Computed values

RuCoAl2 (space group P4/mmm), -0.8% isotropic strain within the (001) plane / LDA / calculated Eg 0.00 eV
W2HfSnTe8 (space group C2/m) / GGA-PBE / cell volume per atom 30.6 Å3/atom
Al2SbAs (space group R3m) / GGA-PBEsol / cell volume per atom 26.0 Å3/atom
La6CdInC2 (space group P4/mmm) / GGA-PBE / density of states within about 0.2 eV of the Fermi energy 0.922 states/eV per atom
CsYCdSe3 (space group Cmcm), -1% isotropic strain within the (010) plane / AM05 / elastic strain energy 1.446 meV per atom / mean in-plane normal stress in the tension-positive convention -0.749 GPa
Ge2SeTe (space group Pmn21) / rev-vdW-DF2 (remark: doubtful: the gap is so narrow that the bands may be inverted) / harmonic mean of the directional hole effective masses 0.256 m_0
IrAg3N (space group Pm-3m) / GGA-PBE (remark: doubtful) / maximum local spin moment 0.619 μB
Nowotny–Juza lithium zinc phosphide, -0.5% axial strain in the [001] direction / GGA-PBEsol / softest optical mode frequency at q = 0 (negative if unstable) 239.4 cm^-1 / mean clamped-ion dielectric constant 9.982 / orientationally averaged refractive index in the long-wavelength limit 3.159
BaB2ZrO6 (space group R-3), -3% biaxial strain in the (0001) plane / GGA-PBEsol / ε⊥ (normal to the (0001) plane) 5.469 %
NbRuCoAl (space group P4mm) / SevenNet-0 (machine-learned potential) (remark: doubtful: it relaxed to a cell whose proportions differ from the given one's by over 8%) / elastic modulus C44 32.90 GPa / Poisson's ratio (Voigt–Reuss–Hill average) 0.421 / longitudinal wave velocity of the polycrystalline aggregate 5.559 km s⁻¹ / polycrystalline shear wave velocity 2.055 km s⁻¹ / ΘD (elastic) 289.0 K
tetragonal SRO327 / GGA-PBE / density of states within about 0.4 eV of the Fermi energy 0.397 states/eV per atom / spin polarisation of the electronic states near the Fermi level -27.05 % / maximum local spin moment 1.362 μB
Zr3TiN4 (space group R-3m) / GGA-PBE / density of states within about 0.2 eV of the Fermi energy 0.331 states/eV per atom